With PBE, we obtain for HfCO$_4$ in Cc a theoretical density of 4.785 g/cm³, an average nearest-neighbor distance of 1.596 Å, an a of 11.00 Å, a cell length b of 8.547 Å, a c lattice constant of 4.026 Å and a β angle of the conventional unit cell of 111.0 °. With PBE, we obtain for HfZrGe$_2$ in Pmmn a theoretical density of 8.982 g/cm³, an average nearest-neighbor distance of 2.754 Å, an a of 3.967 Å, a cell length b of 7.629 Å, a c lattice constant of 5.069 Å and an avg. NN distance at the Zr site (12 neighbors) of 3.051 Å. Calculations on Zr5Al2C3 in R-3m with PBE yield a theoretical density of 5.464 g/cm³, an average nearest-neighbor distance of 2.444 Å, an a of 3.332 Å, a c lattice constant of 51.79 Å and an average distance from the Zr site to its first coordination shell of 2.316 Å. Calculations on Sn$_4$C$_3$Ge in P3m1 with rev-vdW-DF2 yield a theoretical density of 6.374 g/cm³, an average nearest-neighbor distance of 2.258 Å, an a of 3.713 Å, a c lattice constant of 12.73 Å and an average distance from the Sn site to its first coordination shell of 2.241 Å.